Computed values

Task: estimate the GGA-PBEsol result for monoclinic Cu4In3GaO8 (P2/m, No. 10) (+2% uniaxial deformation along [100]) (remark: doubtful).
Answer: directionally averaged hole effective mass (harmonic mean) 2.701 m_0

In experiments on unstrained TiO2 (anatase, I41/amd), the hole mass is 0.8 m_e (298 K).
Q: What does GFN1-xTB (tight binding) give for TiO2(B) (C2/m) (-1.2% biaxial strain in the (010) plane) (remark: doubtful)?
A: The directionally averaged hole effective mass (harmonic mean) is 4.290 m_0.